formula & space group & system & theory & ΔE vs. Im-3m order [meV atom⁻¹] \\
\hline
Al1 Mg3 Pd4 & P4/mmm & P4/mmm ordering, 33% unlike pairs & SevenNet-0 (machine-learned potential) & -12.77 \\